According to DFT-PBEsol, the (112̄0) facet of CuPt-ordered InAs₀.₅Sb₀.₅ (6.7 Å film) has an ionization potential (IP) of 4.76 eV.
According to MACE-MPA-0 (machine-learned potential), the In_{Si} defect (site 3 of 3) in Sn₂Si₃CGe₄ in Imm2 (1 in 9) has an energy of substitution of 0.49 eV.
At the vdW-DF-cx level, ordered Sn₀.₅Ge₀.₅Se in P2₁/m (remark: doubtful: it includes the strain energy of another functional's geometry) shows a formation energy from the elements of -0.40 eV atom⁻¹.
According to PBEsol+D3(BJ), a 2D sheet of Sb₂Se₃ in Pnma (3 layers) has a CBM depth below vacuum of 4.32 eV. In the lab, Sb2Se3 (Pnma) shows an electron affinity of 4.15 eV.
According to vdW-DF, the (100) surface of SnSi2 in Imma (4.0 Å film, hydrogen-capped) has a calculated VBM–CBM gap of 1.50 eV.
According to DFT (LDA), the In_{K}⁰ defect in KInS₂ in R3̄m (28-atom cell) has a calculated maximum bandgap in the neighbourhood of the Fermi energy of 1.459 eV and a calculated ε(lowest unoccupied) − ε(highest occupied) of 1.459 eV.
According to PET-OMAD-S (machine-learned potential), the (010) surface of HfTiN in Cmmm (3.8 Å film) has a surface formation energy of 2.41 J m⁻².
At the DFT-PBE level, BaPbSn2O6 in Fm-3m shows a formation energy from the elements of -1.75 eV atom⁻¹.
According to DFT-r2SCAN, the Bi_{Se}⁰ defect in a sheet of BiSbSeTe₂ (20-atom cell) has a total spin magnetic moment of the cell of 0.997 μ_B and a maximum atom-resolved spin moment of 0.248 μ_B.
At the RPBE level, Pb3Cd3Se2STe3 in Cm shows a formation energy from the elements of -0.44 eV atom⁻¹.
At the PET-OMat-S (machine-learned potential) level, Cs₂ZnCl₄ in P2₁/m shows a volume per atom of 37.5 Å³ per atom.
According to DFT (LDA), TiSnS₃Se in P3m1 has a calculated ε(lowest unoccupied) − ε(highest occupied) of 0.000 eV.
At the DFT-PBE level, the V_{Al}⁰ defect (next to 6 Al, 1 Co and 7 Ir) in Ir₅CoAl₆ in Cmmm (36-atom cell) shows an average displacement of first-nearest-neighbor atoms away from the defect site of -0.020 Å and a displacement d_max of the most displaced host atom of 0.071 Å.
At the MACE-MPA-0 (machine-learned potential) level, WGeSi in Cm shows a formation energy from the elements of -0.13 eV atom⁻¹.
According to PET-OMat-S (machine-learned potential), MnFeNi2 in P4mm has a formation energy from the elements of 0.00 eV atom⁻¹.
At the DFT (LDA) level, the Cd_{Al} defect in YAlO₃ in R3̄c (1 in 8) shows a total spin magnetic moment of the cell of 0.999 μ_B and a maximum atom-resolved spin moment of 0.095 μ_B.
According to PBE+D3(BJ), a neutral Se interstitial in ZrSe3 in P21/m (32-atom cell) has a DOS near E_F (about ±0.4 eV) of 0.168 states/eV per atom.
At the PET-OMat-S (machine-learned potential) level, TiBrCl in P4/nmm shows a formation energy from the elements of -1.10 eV atom⁻¹.
At the PET-MAD-S 1.6 (machine-learned potential) level, Pb₄SnSeS₄ in Imm2 shows a volume per atom of 26.9 Å³ per atom.
At the DFT-PBEsol level, the (110) facet of zircon-type YPO₄ (7.3 Å film) shows an ionization potential (IP) of 7.37 eV.
According to DFT-PBE, the P_{Ga}⁰ defect (site 3 of 3) in ordered Al₀.₅Ga₁.₅BP₃ in Pm (24-atom cell) has an average displacement of first-nearest-neighbor atoms away from the defect site of 0.008 Å and a displacement d_max of the most displaced host atom of 0.318 Å.
At the optB88-vdW level, a 2D sheet of NbSnPtSe₄S₂ (remark: doubtful) shows a work function φ of 5.07 eV.
At the HSE06@PBE level, vacancy-ordered double perovskite Cs₂TeCl₆ in Fm3̄m shows a calculated min. direct gap of 3.637 eV.
At the DFT-PBEsol level, the (100) facet of Ga₂AlAs₂Sb in Pmn2₁ (6.2 Å film) (remark: doubtful: the gap is so narrow that the bands may be crossed or inverted) shows a calculated VBM–CBM gap of 0.07 eV.
According to DFT-r2SCAN, a thin film exposing the (110) face of LaAlGe (about 8 Å thick, with Ga for the outermost Al) has a DOS near E_F (about ±0.2 eV) of 0.444 states/eV per atom.
At the DFT-PBE level, the (010) facet of InSbTe₃ in Cc (8.2 Å film) shows a CBM depth below vacuum of 4.36 eV.
According to DFT (LDA), the V_{N}⁰ defect in CrN in I4/mmm (32-atom cell, Cr-rich) has an energy of formation of -0.21 eV.
At the DFT-PBEsol level, Ti₂NbN₃ in I4/mmm shows a cell length a of 3.024 Å, a lattice parameter c of 12.79 Å, a mass density of 6.553 g cm⁻³, an average nearest-neighbour interatomic distance of 2.097 Å and a smallest interatomic separation of 2.077 Å.
According to DFT-PBEsol, a neutral I vacancy (next to 1 Hf) in Cs4HfZrI12 in R-3m (36-atom cell) (remark: doubtful) has a total spin magnetic moment of the cell of 1 μ_B.
At the DFT-PBEsol level, the V_{O}⁰ defect in α-Ga₂O₃ (40-atom cell) (remark: doubtful: the cell, or its vacuum, may be too small for this result) shows a calculated maximum bandgap in the neighbourhood of the Fermi energy of 2.149 eV and a calculated ε(lowest unoccupied) − ε(highest occupied) of 2.149 eV. When undoped Ga2O3 (α, corundum, R-3c) is measured, the band gap is 5.1 eV.
According to DFT-PBE, the Bi_{Ta} defect (3-fold site) in Ta₃CN₂ in Amm2 (5.56% Bi) has a cell length a of 2.928 Å, a cell length b of 9.356 Å, a lattice parameter c of 5.256 Å, an average bond length at the dopant site (3 nearest neighbors) of 2.350 Å and a relative change in mean atomic volume of 1.763 %.
At the DFT-PBE level, GaAl₂P₃ in Imm2 shows a volume per atom of 20.9 Å³ per atom.